[r²SCAN+rVV10] hydroxylated (101) surface of α-cristobalite SiO2 with 4.9 single silanol groups nm⁻², etch step (*O)2(*S)SiF + HF(g) + HF(g) → (*O)(*S)SiF2 + *OH + HF(g) (HF breaking the Si-O back bond, with a second HF as the proton's relay; S in place of one of the site's O neighbours), A = 1.63 nm² per surface cell (remark: this method missed its lab check on barriers; a higher saddle may lie on the way): activation barrier (from the adsorbed state) = 1.64 eV, transition-state energy (relative to the separated reactants) = 0.28 eV, reverse barrier (from the adsorbed products) = 0.84 eV
[rev-vdW-DF2] single gallium solute atom on a substitutional site 5.2 Å below the (111) surface of molybdenum: height of Ga above the clean surface's top atoms = -5.14 Å, displacement of Ga from the lattice site = 0.06 Å, distance from Ga to the nearest Mo = 2.70 Å, Bader charge of Ga = -0.20 e, largest displacement of a host atom = 0.04 Å
[r²SCAN on HSE06 geometries] hexagonal GaN, complex of Ga-site Al and a Ga-site vacancy, charge 0, spin 3/2, about Cs symmetry, nucleus: Ga with 4 N at 1.93 to 1.95 Å, 1.93 Å from the atom with the most spin, mean of 2 alike: quadrupole coupling eQVzz/h of ⁶⁹Ga = -6.90 MHz, net spin on the atom (in its Voronoi cell) = -0.004 electrons
[ωB97M-V/SMD//B3LYP-D4 with no outer waters] aqueous [Ru(OH)3(H2O)3], octahedral, doublet: lowest Wiberg bond order from Ru to hydroxide = 0.49, highest Wiberg bond order from Ru to hydroxide = 0.66, lowest Wiberg bond order from Ru to water = 0.23, highest Wiberg bond order from Ru to water = 0.24
[rev-vdW-DF2] one B atom filling a single Sc vacancy in the top atomic layer of the Sc-terminated (010) facet of ScSi, axes c < a < b, B relaxes off the site (remark: this method missed its lab check on pure metals): substitution energy (B taken from gaseous BH3 minus 3/2 H2, Sc returned to solid Sc) = 2.30 eV
[r²SCAN+rVV10] wurtzite AlN with 25% Sb on the cation sublattice, unstressed, disorder represented by a single Al36Sb12N48 quasirandom cell: density = 4.542 g/cm³, effective polar phonon frequency (perpendicular to c) = 385 cm-1, effective polar phonon frequency (along c) = 432 cm-1
[rev-vdW-DF2//r²SCAN+rVV10] amorphous TiO2 with 4.1 OH per nm², reaction HfI4 → HfI3* + I*, 1.46 nm² cell (remark: not checked against measurements; one patch of a glass that a learned potential made; other bonds change too): reaction energy (from the separated reactants to the adsorbed products) = -1.34 eV
[r²SCAN-D4/SMD//B3LYP-D4] the aqueous cleavage of the Si-C bond of SiF3-CH3 (a cluster model of a low-k organosilicate) by HF2⁻, 6 further explicit waters, etchant at 1 mol/L, associative path (remark: this method missed its lab check; no saddle was found, so a constrained structure stands in for it): Gibbs energy of the first transition state relative to the separated reactants (Si-F forms and H transfer, 25 °C) = 40.9 kJ/mol
[DD-PBE0 on HSE06 geometries] β-Ga2O3 [C2/m, #12], complex of Ga-site Al and a Ga-site vacancy, charge -1, spin 1, on the Ga site with 4 O at a mean 1.84 Å and the Ga site with 4 O at a mean 1.84 Å, about C2h symmetry: net spin on all the Al atoms = 0.00 electrons, net spin on all the Ga atoms = -0.03 electrons, net spin on all the O atoms = 2.03 electrons
[HSE06 on r²SCAN geometries] a-In-Zn-O (cation ratio In:Zn = 2:1), O atom (bonded to 2 In and 1 Zn; 3.14 Å from the defect) at an O vacancy (charge 0; the missing O was bonded to 3 In; nearest metals In at 1.6 Å, In at 2.0 Å, In at 2.3 Å, In at 3.6 Å and In at 3.6 Å) (remark: such values missed their lab check; a learned potential made the glass; it may ionize in a larger cell): quadrupole coupling C_Q of ¹⁷O = 4.65 MHz
[r2SCAN] amorphous InGaZnO4 quenched at 3 K/ps, O atom (of a hydroxyl; neighbours Ga at 1.88 Å (which has 4 O), Zn at 2.09 Å (4 O), Zn at 2.39 Å (4 O); H at 0.974 Å; 0.97 Å from the defect) at interstitial H (charge +1; as a hydroxyl; nearest metals Zn at 2.6 Å, Ga at 2.6 Å, Zn at 2.7 Å, In at 2.8 Å and In at 3.2 Å) (remark: such values missed their lab check; a learned potential made the glass; includes a lasting rearrangement of the glass): quadrupole coupling C_Q of ¹⁷O = -6.16 MHz, field-gradient asymmetry η = 0.52
[r²SCAN + harmonic transition-state theory] an O vacancy near the interface of HfO2/SiO2 on Si0.75Ge0.25(001) strained to Si, 0.3 Å into the Si0.75Ge0.25 from interface 1, the upper (001) face of Si0.75Ge0.25 against SiO2, total charge 0, reaction: Si-Si + HF → Si-F + H-Si (remark: one path at one site in one model; only H's modes are counted; no tunnelling; not checked against measurements): kinetic isotope effect on the forward rate, hydrogen over deuterium (at 125 °C) = 3.8, kinetic isotope effect on the forward rate, hydrogen over deuterium (at 400 °C) = 2.3, kinetic isotope effect on the reverse rate, hydrogen over deuterium (at 125 °C) = 2.0, kinetic isotope effect on the reverse rate, hydrogen over deuterium (at 400 °C) = 1.6
[HSE06] defect complex V_O + 2 H near the heterointerface of an amorphous Al2O3 film on amorphous InGaZnO4, 2.4 Å into the a-InGaZnO4 from interface 1 (remark: one site in one model; a nearby site is lower; a lower state of another sort isn't counted; a lower structure may be missing; the passivant doesn't stay bonded at the defect; includes a wider rearrangement of the stack; not checked against measurements): binding energy (positive if bound) relative to 2 separate atoms of interstitial H 4.7 Å into the amorphous InGaZnO4 (Fermi level at the VBM of amorphous InGaZnO4) = -0.85 eV, binding energy (positive if bound) relative to 2 separate atoms of interstitial H 4.7 Å into the amorphous InGaZnO4 (Fermi level at mid-gap of amorphous InGaZnO4) = -0.85 eV
[r2SCAN] C [Fd-3m, #227], under uniaxial compression along [111], all other stress components relaxed: volume change (at 29% compressive strain) = -15.7 %, volume change (at 30% compressive strain) = -12.7 %
[PBE0-D3(BJ)//ωB97X-D3(BJ)] gas-phase dissociative ionization e⁻ + SnMeI2 → SnMeI⁺ + I + 2 e⁻ (remark: not checked against measurements): thermochemical threshold energy at 0 K = 9.70 eV
[r2SCAN] Ir [Fm-3m, #225], under uniaxial compression along [111], all other stress components relaxed: Young's modulus (at small strain) = 670 GPa
[transition-state theory on HSE06-D3(BJ)//r²SCAN+rVV10] otherwise Cl-passivated Si(001)-(2 × 1) surface, reaction Si3H8(g) → Si2H5* + SiH3* (dissociative adsorption) at the two atoms of one dimer (bare Si and bare Si), lateral cell size 2.36 nm² (remark: r2SCAN+rVV10 missed its lab check on barriers): log10 of the rate of crossing the barrier in s⁻¹ (from the gas at 1 Torr, per free site, 400 °C) = 3.6, log10 of the rate of crossing the barrier in s⁻¹ (from the gas at 1 Torr, per free site, 600 °C) = 2.8, log10 of the rate of crossing the barrier in s⁻¹ (from the gas at 1 Torr, per free site, 800 °C) = 2.3, log10 of the rate of crossing the barrier in s⁻¹ (from the gas at 1 Torr, per free site, 1000 °C) = 2.0, log10 of the rate constant of crossing the barrier in s⁻¹ (from the adsorbed state, 400 °C) = 9.1, log10 of the rate constant of crossing the barrier in s⁻¹ (from the adsorbed state, 600 °C) = 9.7
[harmonic transition-state theory on r²SCAN+rVV10//rev-vdW-DF2] the reaction SiO* → O* + Si* on Ni-terminated δ-Ni2Si(100) (axes b < a < c) (remark: the same calculation in rev-vdW-DF2 missed its lab check on barriers; the surface itself rearranges): log10 of the backward rate constant in s⁻¹ (300 °C, per site at unit coverages) = 8.8
[LAK on r²SCAN geometries] a-Ga-Zn-O (cation ratio Ga:Zn = 1:1), Zn atom (neighbours O at 1.91, 1.94 and 1.97 Å; nearest metal Ga at 2.91 Å; 1.96 Å from the defect) at an O vacancy (charge +1; the missing O was bonded to 2 Ga and 1 Zn; nearest metals Ga at 1.8 Å, Zn at 2.0 Å, Ga at 2.7 Å, Ga at 3.5 Å and Ga at 3.6 Å) (remark: a learned potential made the glass; this form is never the stable one in HSE06): net s spin on the atom (in its PAW sphere) = 0.010 electrons, net p spin on the atom (in its PAW sphere) = 0.018 electrons, net d spin on the atom (in its PAW sphere) = 0.012 electrons
[r²SCAN+rVV10] zero-bias MIM junction of FE Hf0.5Zr0.5O2(001) (Pca2_1) with Mo(110) on both sides, 8 cation planes thick, ordered alloy, bcc Mo strained to fit the film, abrupt single-domain model, polarization counted from cubic fluorite, polarized from bottom to top, with one O vacancy between cation planes 4 and 5 from the bottom, on a site that is threefold in the bulk, one per 79 Å², neutral cell, planes counted from the interface that the polarization points away from (remark: not checked against measurements): defect-induced band shift relative to the Fermi level in cation plane 7 = 0.00 eV, defect-induced band shift relative to the Fermi level in cation plane 8 = 0.00 eV
[LDA] antipolar o-Hf0.5Zr0.5O2 (Pbca) with 18.8% Fe cation substitution compensated by 4.69% vacancies on the O sublattice, unstressed, disorder represented by a single Hf13Zr13Fe6O61 quasirandom cell (remark: not checked against measurements): energy relative to the polar Pca21 phase = -8.8 meV per formula unit
[LAK on r²SCAN geometries] a-In-Zn-O (cation ratio In:Zn = 1:3), In atom (bonded to 6 O; 3.34 Å from the defect) at an O vacancy holding one H (charge -1; as H on metal; the missing O was bonded to 3 In and 1 Zn; nearest metals In at 1.7 Å, Zn at 2.0 Å, Zn at 2.2 Å, Zn at 2.7 Å and Zn at 3.0 Å) (remark: such values missed their lab check, which had only other elements; a learned potential made the glass; it may ionize in a larger cell; metals trap two of the electrons, and in HSE06 such forms are almost never as stable as charge +1): quadrupole coupling C_Q of ¹¹⁵In = 142 MHz
[RPBE on rescaled rev-vdW-DF2 geometries] Zn in place of one Al atom 2.2 Å below the Al/Ir-terminated IrAl(110) surface (remark: the same calculation in rev-vdW-DF2 missed its lab check on pure metals): substitution energy (Zn taken from solid Zn, Al returned to solid Al) = 1.56 eV, segregation energy (from the like site 4.4 Å deep, negative if this site is favored) = 0.20 eV
[one-shot HSE06 on r²SCAN+rVV10 orbitals and geometries] a free-standing (011) film of 8 cation layers cut from polar orthorhombic (Pca21) Hf0.5Zr0.5O2, polar axis c, Hf and Zr in alternate planes, at +1.5% biaxial strain, with 1 × (OH⁻ added on the positive face and H⁺ added on the negative face) per 39 Å² cell (remark: not checked against measurements; sensitive to the arrangement of H; the k-mesh can miss a band edge): ionisation energy (polarization's positive face) = 7.61 eV, ionisation energy (polarization's negative face) = 6.16 eV, electron affinity (polarization's positive face) = 2.79 eV, electron affinity (polarization's negative face) = 1.33 eV, calculated band gap (counting any surface states) = 4.82 eV
[r²SCAN-D4//ωB97X-D3(BJ)] gas-phase dissociation Al(nPr)Cl2 → Al(nPr)Cl + Cl (remark: not checked against measurements): bond dissociation energy at 0 K = 5.01 eV
[rev-vdW-DF2] SiClCH3(ads) → SiCH3(ads) + Cl(ads) on the Ni(111) surface: Si-Cl distance in the transition state (breaking bond) = 2.57 Å, magnitude of the transition state's imaginary frequency (rigid slab) = 84 cm-1, net Bader charge on the adsorbate in the transition state = 0.25 e, zero-point correction to the forward barrier = -0.01 eV
[detailed balance with unit sticking on optB88-vdW//rev-vdW-DF2] SiBrI3* on Si-terminated t-MoSi2(112) (remark: the same calculation in rev-vdW-DF2 missed its lab check on binding energies): log10 of the desorption rate constant in s⁻¹ (200 °C) = 7.8, log10 of the desorption rate constant in s⁻¹ (300 °C) = 9.4, log10 of the desorption rate constant in s⁻¹ (400 °C) = 10.5
[HSE06 on r²SCAN geometries] ZnS [F-43m], coherent twin boundary on (111), a rotation twin, repeated every 34 Å (remark: not checked against measurements): calculated band gap without the fault = 3.376 eV
[scalar-relativistic LDA] F + W system (two neutral atoms in free space), lowest-lying state found, measured from the free-atom dissociation limit (remark: not checked against measurements): interaction energy (0.5 Å apart) = 961.5 eV, interaction energy (0.6 Å apart) = 518.7 eV, interaction energy (0.7 Å apart) = 285.1 eV
[r2SCAN] Cl occupying the oxygen site in amorphous 3:1:1 In-Ga-Zn oxide, site mean, EF set to the CBM, μ values = ½E(Cl2) and ½E(O2) (remark: a learned potential made the glass; not checked against measurements; some sites trap no further electrons): formation energy (charge +1) = 1.22 eV
[r2SCAN] a-In-Ga-O (cation ratio In:Ga = 1:5), Ga atom (bonded to 4 O at 1.84 to 1.89 Å), defect-free, melt-quenched sample 2 (remark: such values missed their lab check; a learned potential made the glass): quadrupole coupling C_Q of ⁷¹Ga = -14.3 MHz, field-gradient asymmetry η = 0.41
[HSE06] N vacancy close to the GaN(1-100)/SiO2 interface, in GaN, 1.8 Å from interface 2, bonded to 4 Ga atoms (remark: one site in one model): net spin moment (charge state 0) = 1 μB, shortest distance across the vacancy, Ga-Ga (charge state 0) = 2.76 Å, largest Hirshfeld spin of one atom, on Ga (charge state 0) = 0.24 μB